Simulation summary

OH/H(1 ML, fcc)/Co(0001), associative (non-dissociative) adsorption at 1.19 nm⁻²; vdW-DF2 (remark: at best metastable, as a reacted form is lower in r2SCAN+rVV10; a bond of the surface opens); closest bonding distance of adsorbate O to surface Co 2.06 angstrom